DFT results

When tetragonal LaV2Si2C [P4/mmm, no. 123] is calculated with DFT (PBEsol), the density of states within about 0.2 eV of the Fermi level is 0.611 states/eV per atom.
When K2TcFCl5 [I4mm] is calculated with DFT (PBEsol), the density of states within about 0.2 eV of the Fermi level is 1.296 states/eV per atom.
We ran r²SCAN-L on orthorhombic Nb5In3 [Cmmm, no. 65] and found that its density of states within about 0.2 eV of the Fermi level is 0.617 states/eV per atom.
When hexagonal TiCoSi [P-62m, no. 189] is calculated with DFT-LDA, the density of states within about 0.2 eV of the Fermi level is 0.724 states/eV per atom.